Simulation summary

PBEsol run on NbS2, ultrathin sheet (remark: without LO-TO splitting) finished: ω_max(Γ) = 387 cm^-1
MACE-MPA-0 (machine-learned potential) run on Ti3Cu2Ru in Pmmn (remark: without LO-TO splitting) finished: ω_max(Γ) = 290 cm^-1
SevenNet-0 (machine-learned potential) run on Ce2SnSiO8 in I-4m2, +2% (110) biaxial strain (remark: without LO-TO splitting) finished: ω_max(Γ) = 801 cm^-1
PBE+D3(BJ) run on 1T-PtSe2 in P-3m1, -1.5% (0001) biaxial strain (remark: without LO-TO splitting) finished: ω_max(Γ) = 220 cm^-1